{"compound": "α-cristobalite SiO2(101) with 4.9 single silanols per nm²", "system": "band of the skeletal bend at Mo bonded to five C and O (mixed with the skeletal bend at C bonded to Mo and O; 2 modes per cell) at the reacting site after the step Mo(CO)6 → Mo(CO)5* + CO, 1.6 nm² cell", "method": "r2SCAN+rVV10", "remark": "not checked against measurements; the product may have lower forms", "integrated IR absorption intensity per cell, polarised along the surface normal [km/mol]": 35}
{"compound": "fluorinated wurtzite ZnO(10-10), with 11.9 F per nm²", "system": "F atom (bonded to 2 Zn of the surface) of reacted XeF2 (split into FXe (on O) and F (on Zn)), coverage 0.75 per nm²", "method": "PBEsol ΔSCF on r2SCAN+rVV10 geometries", "remark": "not checked against measurements; the surface is metastable, as it has a lower form; other products may be lower", "F 1s binding energy shift relative to F bonded to Xe in gas-phase XeF2 [eV]": -0.92}
{"compound": "the aqueous cleavage of the Si-O bond of Si(OH)-O at a corner of the cube Si8O12, whose other corners bear H (a cluster model of SiO2) by acid hydrolysis with H3O⁺", "system": "3 further explicit waters, etchant at 1 mol/L, associative path", "method": "r2SCAN-D4/SMD//B3LYP-D4", "remark": "this method missed its lab check; probably too high, as the hydronium must stay beside the bond", "Gibbs energy of activation at 25 °C taken as the largest increase from the reactants or any preceding minimum [kJ/mol]": 99.1, "lg(k/s⁻¹) per bond from Eyring theory at 25 °C and c(etchant) = 1 mol/L": -4.6}
{"compound": "NbC", "space_group": "Fm-3m", "system": "Pd migration by the interstitial mechanism", "method": "optB86b-vdW on r2SCAN geometries", "remark": "not checked against measurements", "migration energy for three-dimensional diffusion [eV]": 2.76, "transition-state solution energy of Pd, highest saddle, vs. elemental bulk Pd [eV]": 9.69, "energy of the true interstitial relative to the lowest-energy configuration, in which it occupies a host site [eV]": 0.86, "Em for the direct interstitial mechanism, solute never residing on a host site [eV]": 1.90}
{"compound": "amorphous oxide of In and Ga in the atomic ratio 1:1", "system": "O atom (bonded to 2 In and 1 Ga; 3.86 Å from the defect) at interstitial H (charge -1; as a hydroxyl; nearest metals Ga at 2.3 Å, Ga at 2.6 Å, In at 2.6 Å, Ga at 2.6 Å and In at 2.7 Å)", "method": "r2SCAN meta-GGA", "remark": "such values missed their lab check; a learned potential made the glass; metals trap two of the electrons, and in HSE06 such forms are almost never as stable as charge +1; includes a lasting rearrangement of the glass", "C_Q (e²qQ/h) of ¹⁷O [MHz]": 5.27, "EFG tensor asymmetry": 0.34}
{"compound": "α-Al2O3", "space_group": "R-3c, #167", "system": "vacancy-Hf pair (V_O–Hf_Al), charge -2, spin 1/2, about C1 symmetry, nucleus: Al with 6 O at 1.79 to 2.00 Å, 3.0 Å from the atom with the most spin", "method": "PBEsol on HSE06 geometries", "Voronoi spin population of the atom [electrons]": 0.005}
{"compound": "Hf in place of one Si atom 3.3 Å below the Ni/Si-terminated NiSi(010) surface", "system": "axes b < a < c", "method": "RPBE on rescaled rev-vdW-DF2 geometries", "remark": "the same calculation in rev-vdW-DF2 missed its lab check on pure metals", "Hf-for-Si substitution energy vs. solid hafnium and silicon [eV]": 0.35, "segregation energy relative to the equivalent site 5.0 Å below the surface (negative if this site is favored) [eV]": -0.44}
{"compound": "HfO2/SiO2 on Si0.75Ge0.25(001) pseudomorphically strained to Si", "system": "Si vacancy (charge 0; spin moment 2 μB; 7.3 Å into the Si0.75Ge0.25 from the Si0.75Ge0.25/SiO2 interface at the channel's upper face; nearest its centre are Ge at 2.0 Å, Si at 2.1 Å and Ge at 2.3 Å) in a stack", "method": "PBEsol on HSE06 geometries", "remark": "atoms' shifts narrowly missed their lab check; one small model of the interface; the alloy is an ordered stand-in", "average initial-state Si 2p BE shift due to the defect for the 4 atoms in the lower-valued of 2 groups 3.8 Å from its center [eV]": -0.04, "initial-state contribution to the defect-induced Si 2p binding-energy shift ΔEB of an individual atom 3.8 Å from the defect center (algebraically higher of 2 distinct shifts at that distance) [eV]": 0.01, "average initial-state Si 2p BE shift due to the defect for the 4 atoms in the lower-valued of 2 groups 3.9 Å from its center [eV]": -0.08, "initial-state contribution to the defect-induced Si 2p binding-energy shift ΔEB of an individual atom 3.9 Å from the defect center (algebraically higher of 2 distinct shifts at that distance) [eV]": -0.04, "initial-state Si 2p binding energy shift due to the defect, for a single atom 4.4 Å from the defect centre [eV]": -0.05}